Computed values

According to r2SCAN+SOC, Ag2Br2ClRb in P2_1/m, No. 11 has a valence spin splitting of 0.00 meV, a valence spin splitting coefficient α of 0.00 eV Å, a conduction spin splitting of 0.00 meV and a conduction spin splitting coefficient α of 0.00 eV Å. At the r2SCAN+SOC level, Br2CeCs2S2 in I4/mmm, No. 139 shows a valence spin splitting of 0.00 meV, a valence spin splitting coefficient α of 0.00 eV Å, a conduction spin splitting of 0.00 meV and a conduction spin splitting coefficient α of 0.00 eV Å. At the r2SCAN+SOC level, O14Rb3V5 in P31m, No. 157 shows a valence spin splitting of 0.00 meV and a conduction spin splitting of 0.00 meV. At the r2SCAN+SOC level, Rb3AcBi2O6 in P-3m1 shows a valence spin splitting of 0.00 meV, a valence spin splitting coefficient α of 0.00 eV Å, a conduction spin splitting of 0.00 meV and a conduction spin splitting coefficient α of 0.00 eV Å. According to r2SCAN+SOC, KTlSr2Cl6 in R3 has a valence spin splitting of 0.00 meV, a conduction spin splitting of 32 meV and a conduction spin splitting coefficient α of 0.24 eV Å. According to r2SCAN+SOC, ZnAlON in Pmc21 has a valence spin splitting of 0.00 meV and a conduction spin splitting of 0.00 meV. According to r2SCAN+SOC, Bi2K3S6Tl in C2/m, No. 12 has a valence spin splitting of 0.00 meV, a valence spin splitting coefficient α of 0.00 eV Å, a conduction spin splitting of 0.00 meV and a conduction spin splitting coefficient α of 0.00 eV Å. At the r2SCAN+SOC level, BaYAgTe3 in C2/m shows a valence spin splitting of 0.00 meV, a valence spin splitting coefficient α of 0.00 eV Å, a conduction spin splitting of 0.00 meV and a conduction spin splitting coefficient α of 0.00 eV Å. At the r2SCAN+SOC level, Cs2H6NaRh in P-3m1, No. 164 shows a valence spin splitting of 0.00 meV, a valence spin splitting coefficient α of 0.00 eV Å, a conduction spin splitting of 0.00 meV and a conduction spin splitting coefficient α of 0.00 eV Å. At the r2SCAN+SOC level, O8P2RaZr in C2/m, No. 12 shows a valence spin splitting of 0.00 meV, a valence spin splitting coefficient α of 0.00 eV Å, a conduction spin splitting of 0.00 meV and a conduction spin splitting coefficient α of 0.00 eV Å. According to r2SCAN+SOC, InO8P2Sc in I-4m2, No. 119 has a valence spin splitting of 0.00 meV and a conduction spin splitting of 0.00 meV. At the r2SCAN+SOC level, LuNa2O8PW in Ibca, No. 73 shows a valence spin splitting of 0.00 meV, a valence spin splitting coefficient α of 0.00 eV Å, a conduction spin splitting of 0.00 meV and a conduction spin splitting coefficient α of 0.00 eV Å. According to r2SCAN+SOC, As3Ba2Ta in Cmce, No. 64 has a valence spin splitting of 0.00 meV, a valence spin splitting coefficient α of 0.00 eV Å, a conduction spin splitting of 0.00 meV and a conduction spin splitting coefficient α of 0.00 eV Å. At the r2SCAN+SOC level, AcBO3 in Pnma, No. 62 shows a valence spin splitting of 0.00 meV, a valence spin splitting coefficient α of 0.00 eV Å, a conduction spin splitting of 0.00 meV and a conduction spin splitting coefficient α of 0.00 eV Å. At the r2SCAN+SOC level, C14H20O6 in P-1, No. 2 shows a valence spin splitting of 0.00 meV, a valence spin splitting coefficient α of 0.00 eV Å, a conduction spin splitting of 0.00 meV and a conduction spin splitting coefficient α of 0.00 eV Å. According to r2SCAN+SOC, C13H22O3 in P2_1, No. 4 has a valence spin splitting of 0.00 meV and a conduction spin splitting of 0.00 meV. According to r2SCAN+SOC, Cs2Ge3Cl8 in C2/m has a valence spin splitting of 0.00 meV, a valence spin splitting coefficient α of 0.00 eV Å, a conduction spin splitting of 0.00 meV and a conduction spin splitting coefficient α of 0.00 eV Å. At the r2SCAN+SOC level, As3LaMg3 in P6_3/mmc, No. 194 shows a valence spin splitting of 0.00 meV, a valence spin splitting coefficient α of 0.00 eV Å, a conduction spin splitting of 0.00 meV and a conduction spin splitting coefficient α of 0.00 eV Å. At the r2SCAN+SOC level, La3O6Tl in Cmc2_1, No. 36 shows a valence spin splitting of 60 meV and a conduction spin splitting of 0.00 meV. At the r2SCAN+SOC level, AgS3SbSr in P2_1/m, No. 11 shows a valence spin splitting of 0.00 meV, a valence spin splitting coefficient α of 0.00 eV Å, a conduction spin splitting of 0.00 meV and a conduction spin splitting coefficient α of 0.00 eV Å. At the r2SCAN+SOC level, LaO11Sr2Ta3 in Immm, No. 71 shows a valence spin splitting of 0.00 meV, a valence spin splitting coefficient α of 0.00 eV Å, a conduction spin splitting of 0.00 meV and a conduction spin splitting coefficient α of 0.00 eV Å. According to r2SCAN+SOC, AlMnSi in I4mm, No. 107 has a valence spin splitting of 1 meV, a valence spin splitting coefficient α of 0.07 eV Å and a conduction spin splitting of 25 meV. According to r2SCAN+SOC, C11H17N3O4S in P-1, No. 2 has a valence spin splitting of 0.00 meV, a valence spin splitting coefficient α of 0.00 eV Å, a conduction spin splitting of 0.00 meV and a conduction spin splitting coefficient α of 0.00 eV Å. According to r2SCAN+SOC, C7H3N4I in P21 has a valence spin splitting of 11 meV, a valence spin splitting coefficient α of 0.14 eV Å and a conduction spin splitting of 6 meV. According to r2SCAN+SOC, Sc2PaIO8 in Cmmm has a valence spin splitting of 0.00 meV, a valence spin splitting coefficient α of 0.00 eV Å, a conduction spin splitting of 0.00 meV and a conduction spin splitting coefficient α of 0.00 eV Å. At the r2SCAN+SOC level, Ba2GeO4 in P21/c shows a valence spin splitting of 0.00 meV, a valence spin splitting coefficient α of 0.00 eV Å, a conduction spin splitting of 0.00 meV and a conduction spin splitting coefficient α of 0.00 eV Å. At the r2SCAN+SOC level, Rb3Y(AsO4)2 in P-3m1 shows a valence spin splitting of 0.00 meV, a valence spin splitting coefficient α of 0.00 eV Å, a conduction spin splitting of 0.00 meV and a conduction spin splitting coefficient α of 0.00 eV Å. According to r2SCAN+SOC, Ba2MgO3 in C2/c has a valence spin splitting of 0.00 meV, a valence spin splitting coefficient α of 0.00 eV Å, a conduction spin splitting of 0.00 meV and a conduction spin splitting coefficient α of 0.00 eV Å. According to r2SCAN+SOC, In2MgO4 in Cm, No. 8 has a valence spin splitting of 0.00 meV and a conduction spin splitting of 0.00 meV. At the r2SCAN+SOC level, TlSnCl3 in R-3 shows a valence spin splitting of 0.00 meV, a valence spin splitting coefficient α of 0.00 eV Å, a conduction spin splitting of 0.00 meV and a conduction spin splitting coefficient α of 0.00 eV Å. At the r2SCAN+SOC level, C7H2BrF4NO in P-1, No. 2 shows a valence spin splitting of 0.00 meV, a valence spin splitting coefficient α of 0.00 eV Å, a conduction spin splitting of 0.00 meV and a conduction spin splitting coefficient α of 0.00 eV Å. According to r2SCAN+SOC, Na3O8PdTl3 in R-3m, No. 166 has a valence spin splitting of 0.00 meV, a valence spin splitting coefficient α of 0.00 eV Å, a conduction spin splitting of 0.00 meV and a conduction spin splitting coefficient α of 0.00 eV Å.